Crystal & Space group & Case & Theory & Result \\
\hline
monoclinic As3 Mo2 & C2/m & +2% axial strain along [001] at fixed cross-section & DFT (r2SCAN) & mean distance to the nearest neighbour 2.520 Å; shortest distance from As to its first shell of neighbours 2.495 Å; longest distance from As to its first shell of neighbours 2.632 Å \\
CoRuAg14 & Cmmm & - & HSE12s & magnetic moment 0.24 μB per atom \\